Computed values

At the DFT-r2SCAN level, WRe₃C₂ in P3m1, no. 156 shows a root-mean-square Fermi speed ⟨v_F²⟩^(1/2) of 4.79 10⁵ m/s, an a-axis plasma energy ħω_p of 4.44 eV, a plasma energy along the b direction of 4.44 eV and a c-axis plasma frequency of 3.36 eV.